| crystal | space group | method | result |
|---|---|---|---|
| Bi4SeY5 | #87 | r²SCAN+rVV10 | main component Vzz of the EFG tensor at Bi -1.24 ×10²¹ V/m²; bismuth electric field gradient (EFG) asymmetry parameter 0.80; modulus of the bismuth nuclear quadrupole coupling e²Qq/h 12.6 MHz; highest Bi NQR frequency 1.99 MHz; main component Vzz of the EFG tensor at Se 1.61 ×10²¹ V/m²; selenium electric field gradient (EFG) asymmetry parameter 0.00 |
| Bi2GeNiO6 | #146 | r²SCAN+U | main component Vzz of the EFG tensor at Ni 0.22 ×10²¹ V/m²; nickel electric field gradient (EFG) asymmetry parameter 0.19; modulus of the nickel nuclear quadrupole coupling e²Qq/h 0.873 MHz; highest Ni NQR frequency 0.439 MHz; main component Vzz of the EFG tensor at Ge 1.40 ×10²¹ V/m²; germanium electric field gradient (EFG) asymmetry parameter 0.01 |
| CaCeSe4Tl2 | #10 | r²SCAN+rVV10 | main component Vzz of the EFG tensor at Ca 0.75 ×10²¹ V/m²; calcium electric field gradient (EFG) asymmetry parameter 0.13; modulus of the calcium nuclear quadrupole coupling e²Qq/h 0.735 MHz; highest Ca NQR frequency 0.157 MHz |
| AgGe2NiSr | #119 | r2SCAN | main component Vzz of the EFG tensor at Sr -0.05 ×10²¹ V/m²; strontium electric field gradient (EFG) asymmetry parameter 0.00; modulus of the strontium nuclear quadrupole coupling e²Qq/h 0.362 MHz; highest Sr NQR frequency 0.060 MHz; main component Vzz of the EFG tensor at Ni 0.25 ×10²¹ V/m²; nickel electric field gradient (EFG) asymmetry parameter 0.00 |
| MnPd3O8 | R-3m | r2SCAN | main component Vzz of the EFG tensor at Mn -2.69 ×10²¹ V/m²; manganese electric field gradient (EFG) asymmetry parameter 0.00; modulus of the manganese nuclear quadrupole coupling e²Qq/h 21.5 MHz; highest Mn NQR frequency 6.45 MHz |
| Ge6Nb10P | #162 | r2SCAN | main component Vzz of the EFG tensor at Ge 8.02 ×10²¹ V/m²; germanium electric field gradient (EFG) asymmetry parameter 0.66; modulus of the germanium nuclear quadrupole coupling e²Qq/h 38.0 MHz; highest Ge NQR frequency 6.11 MHz; main component Vzz of the EFG tensor at P -1.06 ×10²¹ V/m²; phosphorus electric field gradient (EFG) asymmetry parameter 0.00 |
| Cr2GeS6Sc | #146 | r2SCAN | main component Vzz of the EFG tensor at Sc 0.51 ×10²¹ V/m²; scandium electric field gradient (EFG) asymmetry parameter 0.00; modulus of the scandium nuclear quadrupole coupling e²Qq/h 2.69 MHz; highest Sc NQR frequency 0.576 MHz; main component Vzz of the EFG tensor at Ge 0.88 ×10²¹ V/m²; germanium electric field gradient (EFG) asymmetry parameter 0.00 |
| SSc | #194 | r2SCAN | main component Vzz of the EFG tensor at Sc -0.89 ×10²¹ V/m²; scandium electric field gradient (EFG) asymmetry parameter 0.00; modulus of the scandium nuclear quadrupole coupling e²Qq/h 4.75 MHz; highest Sc NQR frequency 1.02 MHz |
| BaGe2Pt5 | #71 | r2SCAN | main component Vzz of the EFG tensor at Ba 3.34 ×10²¹ V/m²; barium electric field gradient (EFG) asymmetry parameter 0.64; modulus of the barium nuclear quadrupole coupling e²Qq/h 19.1 MHz; highest Ba NQR frequency 10.2 MHz; main component Vzz of the EFG tensor at Ge 9.38 ×10²¹ V/m²; germanium electric field gradient (EFG) asymmetry parameter 0.08 |
| C12H12BiI3N2 | P-1 | r²SCAN+rVV10 | main component Vzz of the EFG tensor at Bi 37.6 ×10²¹ V/m²; bismuth electric field gradient (EFG) asymmetry parameter 0.04; modulus of the bismuth nuclear quadrupole coupling e²Qq/h 383 MHz; highest Bi NQR frequency 63.9 MHz |
| CoO4V | #63 | r²SCAN+U | main component Vzz of the EFG tensor at Co -1.22 ×10²¹ V/m²; cobalt electric field gradient (EFG) asymmetry parameter 0.69; modulus of the cobalt nuclear quadrupole coupling e²Qq/h 12.4 MHz; highest Co NQR frequency 2.53 MHz; main component Vzz of the EFG tensor at V 3.41 ×10²¹ V/m²; vanadium electric field gradient (EFG) asymmetry parameter 0.32 |
| Ag2AuCu | #99 | r2SCAN | main component Vzz of the EFG tensor at Cu -0.40 ×10²¹ V/m²; copper electric field gradient (EFG) asymmetry parameter 0.00; modulus of the copper nuclear quadrupole coupling e²Qq/h 2.15 MHz; highest Cu NQR frequency 1.08 MHz |
| PdScSn | #190 | r2SCAN | main component Vzz of the EFG tensor at Sc -1.69 ×10²¹ V/m²; scandium electric field gradient (EFG) asymmetry parameter 0.45; modulus of the scandium nuclear quadrupole coupling e²Qq/h 9.00 MHz; highest Sc NQR frequency 1.89 MHz; main component Vzz of the EFG tensor at Sn -10.9 ×10²¹ V/m²; tin electric field gradient (EFG) asymmetry parameter 0.82 |
| GeLa8S4Se3 | #166 | r²SCAN+rVV10 | main component Vzz of the EFG tensor at Ge -0.40 ×10²¹ V/m²; germanium electric field gradient (EFG) asymmetry parameter 0.00; modulus of the germanium nuclear quadrupole coupling e²Qq/h 1.88 MHz; highest Ge NQR frequency 0.313 MHz; main component Vzz of the EFG tensor at Se -1.90 ×10²¹ V/m²; selenium electric field gradient (EFG) asymmetry parameter 0.25 |
| K2N2Si | #72 | r2SCAN | main component Vzz of the EFG tensor at N 1.89 ×10²¹ V/m²; nitrogen electric field gradient (EFG) asymmetry parameter 0.44; modulus of the nitrogen nuclear quadrupole coupling e²Qq/h 0.933 MHz; highest N NQR frequency 0.803 MHz |
| Au8Sb6Sn | #2 | r2SCAN | main component Vzz of the EFG tensor at Sn -17.3 ×10²¹ V/m²; tin electric field gradient (EFG) asymmetry parameter 0.70 |
| RuTe2Ti6 | #189 | r2SCAN | main component Vzz of the EFG tensor at Ru 18.4 ×10²¹ V/m²; ruthenium electric field gradient (EFG) asymmetry parameter 0.00; modulus of the ruthenium nuclear quadrupole coupling e²Qq/h 204 MHz; highest Ru NQR frequency 61.2 MHz; main component Vzz of the EFG tensor at Te -5.82 ×10²¹ V/m²; tellurium electric field gradient (EFG) asymmetry parameter 0.00 |
| Al3La2Pd2 | #12 | r2SCAN | main component Vzz of the EFG tensor at La 17.7 ×10²¹ V/m²; lanthanum electric field gradient (EFG) asymmetry parameter 0.97; modulus of the lanthanum nuclear quadrupole coupling e²Qq/h 88.0 MHz; highest La NQR frequency 16.9 MHz; main component Vzz of the EFG tensor at Pd 5.87 ×10²¹ V/m²; palladium electric field gradient (EFG) asymmetry parameter 0.59 |
| AlNi2Sc2 | #71 | r2SCAN | main component Vzz of the EFG tensor at Sc 1.43 ×10²¹ V/m²; scandium electric field gradient (EFG) asymmetry parameter 0.70; modulus of the scandium nuclear quadrupole coupling e²Qq/h 7.60 MHz; highest Sc NQR frequency 1.54 MHz; main component Vzz of the EFG tensor at Ni 5.20 ×10²¹ V/m²; nickel electric field gradient (EFG) asymmetry parameter 0.18 |
| Cu2In4Sr | #62 | r2SCAN | main component Vzz of the EFG tensor at Sr 2.66 ×10²¹ V/m²; strontium electric field gradient (EFG) asymmetry parameter 0.88; modulus of the strontium nuclear quadrupole coupling e²Qq/h 19.6 MHz; highest Sr NQR frequency 3.06 MHz |
| Y2Pd4CuSb3 | P-4m2 | r2SCAN | main component Vzz of the EFG tensor at Y 2.51 ×10²¹ V/m²; yttrium electric field gradient (EFG) asymmetry parameter 0.80; main component Vzz of the EFG tensor at Cu 1.34 ×10²¹ V/m²; copper electric field gradient (EFG) asymmetry parameter 0.00; modulus of the copper nuclear quadrupole coupling e²Qq/h 7.14 MHz; highest Cu NQR frequency 3.57 MHz |
| NRh2Ti4 | #227 | r2SCAN | main component Vzz of the EFG tensor at Rh 0.38 ×10²¹ V/m²; rhodium electric field gradient (EFG) asymmetry parameter 0.00; main component Vzz of the EFG tensor at N 0.42 ×10²¹ V/m²; nitrogen electric field gradient (EFG) asymmetry parameter 0.00; modulus of the nitrogen nuclear quadrupole coupling e²Qq/h 0.207 MHz; highest N NQR frequency 0.156 MHz |
| RhVZn | #129 | r2SCAN | main component Vzz of the EFG tensor at Zn -1.05 ×10²¹ V/m²; zinc electric field gradient (EFG) asymmetry parameter 0.00; modulus of the zinc nuclear quadrupole coupling e²Qq/h 3.11 MHz; highest Zn NQR frequency 0.932 MHz |
| AlAu6Zr | #12 | r2SCAN | main component Vzz of the EFG tensor at Zr 2.91 ×10²¹ V/m²; zirconium electric field gradient (EFG) asymmetry parameter 0.62; modulus of the zirconium nuclear quadrupole coupling e²Qq/h 12.4 MHz; highest Zr NQR frequency 3.49 MHz; main component Vzz of the EFG tensor at Al -1.40 ×10²¹ V/m²; aluminum electric field gradient (EFG) asymmetry parameter 0.52 |